1. Fe2Sb3 (space group #167), (10-11) slab, d_slab = 10.4 Å: SCAN+rVV10 (remark: doubtful) work function 4.7 eV
2. Sc3Sb2Te (space group #12), (010) slab, d_slab = 12.3 Å: r2SCAN+SOC work function 4.0 eV
3. Ag2RuBr6 (space group #148), two-dimensional structure, 1L: rVV10+SOC work function 6.1 eV
4. Ni6SiS2 (space group I4mm), (100) surface, 5.2 Å film: HISS work function 5.0 eV
5. Ta2WN3 (space group #187), (11-20) slab, d_slab = 5.8 Å: HSE work function 4.7 eV
6. Ti2Cu3Si (space group #194), (10-10) slab, d_slab = 4.2 Å: GGA-PBEsol work function 4.1 eV
7. RuNi2Cu (space group P4/mmm), (110) surface, 7.3 Å film: GGA-PBEsol work function 5.0 eV
8. Ti5O2, (001)-oriented film, ~8 Å thick: HSE work function 2.9 eV
9. VNiGe (space group #11), (010) slab, d_slab = 8.1 Å: HSE work function 4.6 eV
10. Y4CuZn2Ga (space group #166), (11-20) slab, d_slab = 9.9 Å: HSE03 work function 3.5 eV
11. Ir2CoAl4 (space group #166), (0001) slab, d_slab = 19.9 Å: BEEF-vdW work function 4.6 eV
12. AuBi2Sb (space group #166), (10-10) slab, d_slab = 11.2 Å: HSE work function 4.4 eV
13. CrMnAl2 (space group #99), (110) slab, d_slab = 10.2 Å: r2SCAN+rVV10 work function 4.7 eV
14. LaPdAg2In4 (space group R-3m), (10-10) surface, 6.7 Å film: HSE work function 4.0 eV
15. Sc2Se (space group #62), (100) slab, d_slab = 14.4 Å: HSE12 work function 3.4 eV
16. MgSc5Zn4 (space group #123), (110) slab, d_slab = 9.3 Å: r2SCAN+D3(BJ)-ATM work function 3.7 eV